First-principles data

LDA run on W₂RuPt (space group P4/mmm) finished: formation energy = -0.19 eV/atom
HSE06 run on InAl₂P₂As (space group Imm2) finished: calculated band gap = 2.00 eV
RPA@r2SCAN run on HfSnS₃Te (space group P3m1) finished: formation energy = -1.02 eV/atom
PET-OMat-S (machine-learned potential) run on CdCr₂VO₆ (space group R3), R3 order with 75% unlike pairs finished: volume = 11.0 Å³/atom
SOGGA run on Co2PtMn (space group Pmmm) (remark: not the ground state) finished: formation energy = 0.02 eV/atom
PBEsol run on TaPd₂Au (space group R-3m) finished: density of states within about 0.2 eV of the Fermi level = 0.660 states/eV per atom, mean Fermi velocity = 5.588 10⁵ m/s, shear modulus (Hill average) = 55.52 GPa, Young's modulus (Hill average) = 151.8 GPa, elastic constant C11 = 268.5 GPa, elastic constant C12 = 161.7 GPa
HSE06 run on Y₄N₂STe₂ (space group C2/m), -0.8% uniaxial strain along [001] finished: lattice constant a = 13.80 Å, lattice constant b = 4.007 Å, lattice constant c = 10.30 Å, density = 5.168 g/cm³, mean distance to the nearest neighbour = 2.428 Å, shortest distance from Y to its first shell of neighbours = 2.129 Å
SevenNet-0 (machine-learned potential) run on Na2AgCl (space group Cmcm) finished: volume = 26.2 Å³/atom